Relaxed structures from a DFT study of the step SiH3* → SiH2* + H* (earlier: SiH4 dissociates at its bond to H) on bare Ir(111)

They can include metastable forms, forms that only their symmetry keeps from distorting, and reference structures, such as a clean host or a free molecule. Many lattices were held, and may come from another functional. Learned potentials proposed many of the starting structures, and made any amorphous part.

A slab (4 H, 64 Ir and 1 Si atoms), relaxed in r2SCAN+rVV10 with the first 32 atoms held:
69
Lattice="10.8437 0 0 -5.4218 9.3909 0 0 0 20" pbc="T T F"
Ir 0 1.565 4.75
Ir 2.711 1.565 4.75
Ir 5.422 1.565 4.75
Ir 8.133 1.565 4.75
Ir -1.355 3.913 4.75
Ir 1.355 3.913 4.75
Ir 4.066 3.913 4.75
Ir 6.777 3.913 4.75
Ir -2.711 6.261 4.75
Ir 0 6.261 4.75
Ir 2.711 6.261 4.75
Ir 5.422 6.261 4.75
Ir -4.066 8.608 4.75
Ir -1.355 8.608 4.75
Ir 1.355 8.608 4.75
Ir 4.066 8.608 4.75
Ir 1.355 0.783 6.963
Ir 4.066 0.783 6.963
Ir 6.777 0.783 6.963
Ir 9.488 0.783 6.963
Ir 0 3.13 6.963
Ir 2.711 3.13 6.963
Ir 5.422 3.13 6.963
Ir 8.133 3.13 6.963
Ir -1.356 5.478 6.963
Ir 1.355 5.478 6.963
Ir 4.066 5.478 6.963
Ir 6.777 5.478 6.963
Ir -2.711 7.826 6.963
Ir 0 7.826 6.963
Ir 2.711 7.826 6.963
Ir 5.422 7.826 6.963
Ir 2.71 9.384 9.15
Ir 0.007 0.005 9.15
Ir 2.721 0.003 9.162
Ir 4.068 2.349 9.156
Ir 6.781 2.346 9.15
Ir -1.342 2.355 9.155
Ir 1.361 2.351 9.154
Ir -2.692 4.694 9.159
Ir 0.015 4.696 9.183
Ir 2.704 4.689 9.165
Ir 5.417 4.689 9.155
Ir -4.057 7.04 9.151
Ir -1.344 7.034 9.163
Ir 1.347 7.026 9.177
Ir 4.058 7.033 9.155
Ir 0.006 9.384 9.152
Ir -0.012 1.542 11.331
Ir 5.444 1.563 11.337
Ir 8.136 1.566 11.336
Ir 6.776 3.912 11.334
Ir -2.744 6.268 11.333
Ir 2.741 6.288 11.337
Ir 5.421 6.267 11.336
Ir -4.074 8.608 11.336
Ir -1.365 8.638 11.332
Ir 1.372 8.633 11.333
Ir 4.072 8.61 11.336
Ir 2.716 1.535 11.359
Ir -1.394 3.9 11.354
Ir 4.112 3.924 11.362
Ir 1.353 3.897 11.457
Ir -0.021 6.324 11.545
H 2.661 3.136 12.428
H -0.267 6.816 13.057
Si 0.428 4.867 13.363
H -0.763 4.291 14.061
H 1.354 5.327 14.433

A slab (4 H, 64 Ir and 1 Si atoms), relaxed in rev-vdW-DF2 with the first 32 atoms held:
69
Lattice="10.8437 0 0 -5.4218 9.3909 0 0 0 20" pbc="T T F"
Ir 0 1.565 4.75
Ir 2.711 1.565 4.75
Ir 5.422 1.565 4.75
Ir 8.133 1.565 4.75
Ir -1.355 3.913 4.75
Ir 1.355 3.913 4.75
Ir 4.066 3.913 4.75
Ir 6.777 3.913 4.75
Ir -2.711 6.261 4.75
Ir 0 6.261 4.75
Ir 2.711 6.261 4.75
Ir 5.422 6.261 4.75
Ir -4.066 8.608 4.75
Ir -1.355 8.608 4.75
Ir 1.355 8.608 4.75
Ir 4.066 8.608 4.75
Ir 1.355 0.783 6.963
Ir 4.066 0.783 6.963
Ir 6.777 0.783 6.963
Ir 9.488 0.783 6.963
Ir 0 3.13 6.963
Ir 2.711 3.13 6.963
Ir 5.422 3.13 6.963
Ir 8.133 3.13 6.963
Ir -1.356 5.478 6.963
Ir 1.355 5.478 6.963
Ir 4.066 5.478 6.963
Ir 6.777 5.478 6.963
Ir -2.711 7.826 6.963
Ir 0 7.826 6.963
Ir 2.711 7.826 6.963
Ir 5.422 7.826 6.963
Ir 0.006 0.004 9.165
Ir 2.72 0.003 9.178
Ir 4.067 2.349 9.171
Ir 6.78 2.346 9.165
Ir -1.344 2.354 9.17
Ir 1.36 2.352 9.17
Ir -2.695 4.695 9.172
Ir 0.014 4.699 9.2
Ir 2.703 4.689 9.182
Ir 5.417 4.69 9.17
Ir -4.059 7.04 9.167
Ir -1.346 7.035 9.175
Ir 1.345 7.027 9.192
Ir 4.059 7.035 9.17
Ir 0.006 9.385 9.167
Ir 2.71 9.385 9.166
Ir -0.013 1.548 11.361
Ir 2.715 1.536 11.384
Ir 5.441 1.565 11.366
Ir 8.136 1.567 11.366
Ir -1.391 3.901 11.375
Ir 4.11 3.923 11.39
Ir 6.777 3.913 11.363
Ir -2.742 6.263 11.363
Ir 2.738 6.287 11.367
Ir 5.421 6.267 11.365
Ir -4.075 8.608 11.366
Ir -1.365 8.636 11.362
Ir 1.371 8.633 11.363
Ir 4.072 8.611 11.366
Ir 1.351 3.9 11.486
Ir -0.019 6.317 11.577
H 2.645 3.145 12.487
H -0.37 6.915 13.04
Si 0.521 4.92 13.432
H -0.626 4.346 14.215
H 1.513 5.438 14.431

A slab (4 H, 64 Ir and 1 Si atoms), relaxed in PBEsol with the first 32 atoms held:
69
Lattice="10.8437 0 0 -5.4218 9.3909 0 0 0 20" pbc="T T F"
Ir 0 1.565 4.75
Ir 2.711 1.565 4.75
Ir 5.422 1.565 4.75
Ir 8.133 1.565 4.75
Ir -1.355 3.913 4.75
Ir 1.355 3.913 4.75
Ir 4.066 3.913 4.75
Ir 6.777 3.913 4.75
Ir -2.711 6.261 4.75
Ir 0 6.261 4.75
Ir 2.711 6.261 4.75
Ir 5.422 6.261 4.75
Ir -4.066 8.608 4.75
Ir -1.355 8.608 4.75
Ir 1.355 8.608 4.75
Ir 4.066 8.608 4.75
Ir 1.355 0.783 6.963
Ir 4.066 0.783 6.963
Ir 6.777 0.783 6.963
Ir 9.488 0.783 6.963
Ir 0 3.13 6.963
Ir 2.711 3.13 6.963
Ir 5.422 3.13 6.963
Ir 8.133 3.13 6.963
Ir -1.356 5.478 6.963
Ir 1.355 5.478 6.963
Ir 4.066 5.478 6.963
Ir 6.777 5.478 6.963
Ir -2.711 7.826 6.963
Ir 0 7.826 6.963
Ir 2.711 7.826 6.963
Ir 5.422 7.826 6.963
Ir 0.005 0.011 9.137
Ir 2.719 0.002 9.143
Ir 8.132 0 9.137
Ir 4.068 2.347 9.139
Ir 6.785 2.347 9.136
Ir 1.355 2.357 9.146
Ir 2.703 4.691 9.146
Ir 5.424 4.687 9.143
Ir -4.052 7.035 9.136
Ir 4.059 7.033 9.137
Ir 0.004 9.385 9.136
Ir -1.344 2.363 9.157
Ir -2.688 4.692 9.157
Ir 0.008 4.691 9.171
Ir -1.341 7.024 9.157
Ir 1.348 7.025 9.157
Ir -0.006 1.52 11.311
Ir 2.722 1.529 11.333
Ir 8.122 1.538 11.306
Ir 5.436 1.557 11.309
Ir 4.103 3.921 11.333
Ir 6.739 3.911 11.309
Ir -2.76 6.289 11.313
Ir 2.746 6.288 11.311
Ir 5.417 6.27 11.308
Ir -4.078 8.607 11.308
Ir -1.373 8.642 11.309
Ir 1.373 8.631 11.306
Ir 4.07 8.606 11.309
Ir 1.402 3.886 11.404
Ir -1.446 3.87 11.468
Ir -0.008 6.36 11.471
H 2.696 3.142 12.421
H -1.935 3.645 12.989
H -0.057 6.896 12.991
Si 0.042 4.67 13.074
H -0.016 4.696 14.565

A slab (4 H, 64 Ir and 1 Si atoms), relaxed in r2SCAN+rVV10 with the first 32 atoms held:
69
Lattice="10.8437 0 0 -5.4218 9.3909 0 0 0 20" pbc="T T F"
Ir 0 1.565 4.75
Ir 2.711 1.565 4.75
Ir 5.422 1.565 4.75
Ir 8.133 1.565 4.75
Ir -1.355 3.913 4.75
Ir 1.355 3.913 4.75
Ir 4.066 3.913 4.75
Ir 6.777 3.913 4.75
Ir -2.711 6.261 4.75
Ir 0 6.261 4.75
Ir 2.711 6.261 4.75
Ir 5.422 6.261 4.75
Ir -4.066 8.608 4.75
Ir -1.355 8.608 4.75
Ir 1.355 8.608 4.75
Ir 4.066 8.608 4.75
Ir 1.355 0.783 6.963
Ir 4.066 0.783 6.963
Ir 6.777 0.783 6.963
Ir 9.488 0.783 6.963
Ir 0 3.13 6.963
Ir 2.711 3.13 6.963
Ir 5.422 3.13 6.963
Ir 8.133 3.13 6.963
Ir -1.356 5.478 6.963
Ir 1.355 5.478 6.963
Ir 4.066 5.478 6.963
Ir 6.777 5.478 6.963
Ir -2.711 7.826 6.963
Ir 0 7.826 6.963
Ir 2.711 7.826 6.963
Ir 5.422 7.826 6.963
Ir 0.008 0.012 9.149
Ir 0.008 9.386 9.147
Ir 2.722 0.004 9.156
Ir 8.134 0.004 9.151
Ir 4.07 2.348 9.151
Ir 6.789 2.349 9.155
Ir -1.341 2.357 9.161
Ir 1.358 2.358 9.159
Ir -2.691 4.694 9.162
Ir 0.004 4.689 9.188
Ir 2.702 4.691 9.159
Ir 5.426 4.685 9.158
Ir -4.049 7.035 9.151
Ir -1.338 7.025 9.171
Ir 1.35 7.025 9.171
Ir 4.061 7.033 9.151
Ir 0.006 1.52 11.333
Ir 5.429 1.553 11.335
Ir -2.752 6.294 11.336
Ir 2.747 6.291 11.334
Ir 5.42 6.274 11.333
Ir -4.072 8.608 11.334
Ir -1.365 8.641 11.332
Ir 1.374 8.633 11.329
Ir 4.073 8.608 11.334
Ir 2.724 1.532 11.358
Ir 8.135 1.527 11.358
Ir -1.395 3.896 11.445
Ir 4.106 3.925 11.36
Ir 6.736 3.93 11.358
Ir 1.399 3.895 11.454
Ir -0.001 6.352 11.533
H 8.156 3.16 12.441
H 2.685 3.16 12.454
Si -0.003 4.634 13.123
H -0.017 6.851 13.056
H -0.005 4.668 14.603

A slab (4 H, 64 Ir and 1 Si atoms), relaxed in rev-vdW-DF2 with the first 32 atoms held:
69
Lattice="10.8437 0 0 -5.4218 9.3909 0 0 0 20" pbc="T T F"
Ir 0 1.565 4.75
Ir 2.711 1.565 4.75
Ir 5.422 1.565 4.75
Ir 8.133 1.565 4.75
Ir -1.355 3.913 4.75
Ir 1.355 3.913 4.75
Ir 4.066 3.913 4.75
Ir 6.777 3.913 4.75
Ir -2.711 6.261 4.75
Ir 0 6.261 4.75
Ir 2.711 6.261 4.75
Ir 5.422 6.261 4.75
Ir -4.066 8.608 4.75
Ir -1.355 8.608 4.75
Ir 1.355 8.608 4.75
Ir 4.066 8.608 4.75
Ir 1.355 0.783 6.963
Ir 4.066 0.783 6.963
Ir 6.777 0.783 6.963
Ir 9.488 0.783 6.963
Ir 0 3.13 6.963
Ir 2.711 3.13 6.963
Ir 5.422 3.13 6.963
Ir 8.133 3.13 6.963
Ir -1.356 5.478 6.963
Ir 1.355 5.478 6.963
Ir 4.066 5.478 6.963
Ir 6.777 5.478 6.963
Ir -2.711 7.826 6.963
Ir 0 7.826 6.963
Ir 2.711 7.826 6.963
Ir 5.422 7.826 6.963
Ir 0.007 0.009 9.164
Ir 2.721 0.004 9.172
Ir 8.134 0.003 9.168
Ir 4.07 2.348 9.167
Ir 6.787 2.349 9.17
Ir -1.343 2.357 9.178
Ir 1.358 2.358 9.175
Ir -2.692 4.693 9.178
Ir 0.004 4.691 9.206
Ir 2.703 4.692 9.175
Ir 5.425 4.686 9.175
Ir -4.051 7.036 9.166
Ir -1.338 7.026 9.187
Ir 1.349 7.026 9.186
Ir 4.062 7.035 9.166
Ir 0.007 9.387 9.162
Ir 0.005 1.523 11.362
Ir 2.723 1.533 11.386
Ir 8.133 1.529 11.386
Ir 5.428 1.554 11.364
Ir 4.104 3.925 11.388
Ir 6.737 3.929 11.386
Ir -2.75 6.293 11.365
Ir 2.744 6.29 11.363
Ir 5.419 6.275 11.364
Ir -4.073 8.608 11.364
Ir -1.366 8.64 11.362
Ir 1.372 8.633 11.359
Ir 4.073 8.608 11.365
Ir -1.396 3.897 11.469
Ir 1.4 3.895 11.479
Ir -0.002 6.351 11.557
H 2.673 3.168 12.514
H 8.154 3.166 12.496
H -0.021 6.9 13.078
Si -0.003 4.631 13.17
H -0.005 4.673 14.662

A slab (4 H, 64 Ir and 1 Si atoms), relaxed in PBEsol with the first 32 atoms held:
69
Lattice="10.8437 0 0 -5.4218 9.3909 0 0 0 20" pbc="T T F"
Ir 0 1.565 4.75
Ir 2.711 1.565 4.75
Ir 5.422 1.565 4.75
Ir 8.133 1.565 4.75
Ir -1.355 3.913 4.75
Ir 1.355 3.913 4.75
Ir 4.066 3.913 4.75
Ir 6.777 3.913 4.75
Ir -2.711 6.261 4.75
Ir 0 6.261 4.75
Ir 2.711 6.261 4.75
Ir 5.422 6.261 4.75
Ir -4.066 8.608 4.75
Ir -1.355 8.608 4.75
Ir 1.355 8.608 4.75
Ir 4.066 8.608 4.75
Ir 1.355 0.783 6.963
Ir 4.066 0.783 6.963
Ir 6.777 0.783 6.963
Ir 9.488 0.783 6.963
Ir 0 3.13 6.963
Ir 2.711 3.13 6.963
Ir 5.422 3.13 6.963
Ir 8.133 3.13 6.963
Ir -1.356 5.478 6.963
Ir 1.355 5.478 6.963
Ir 4.066 5.478 6.963
Ir 6.777 5.478 6.963
Ir -2.711 7.826 6.963
Ir 0 7.826 6.963
Ir 2.711 7.826 6.963
Ir 5.422 7.826 6.963
Ir 0.007 0.011 9.136
Ir 2.721 0.003 9.142
Ir 8.134 0.003 9.138
Ir 4.07 2.348 9.139
Ir 6.787 2.348 9.143
Ir -1.342 2.356 9.149
Ir 1.357 2.357 9.147
Ir -2.693 4.694 9.15
Ir 2.703 4.692 9.147
Ir 5.425 4.686 9.143
Ir -4.051 7.035 9.137
Ir 4.061 7.034 9.137
Ir 0.007 9.387 9.136
Ir 0.004 4.689 9.17
Ir -1.339 7.026 9.158
Ir 1.35 7.026 9.158
Ir 0.006 1.52 11.31
Ir 2.724 1.533 11.332
Ir 8.135 1.528 11.331
Ir 5.429 1.553 11.31
Ir 4.106 3.923 11.333
Ir 6.737 3.929 11.332
Ir -2.753 6.295 11.313
Ir 2.749 6.291 11.311
Ir 5.42 6.273 11.308
Ir -4.072 8.608 11.309
Ir -1.367 8.641 11.309
Ir 1.375 8.634 11.306
Ir 4.073 8.608 11.308
Ir -1.398 3.894 11.406
Ir 1.403 3.892 11.414
Ir -0.001 6.353 11.475
H 2.683 3.158 12.431
H 8.148 3.155 12.414
H -0.017 6.859 13.007
Si -0.002 4.648 13.085
H -0.001 4.699 14.58
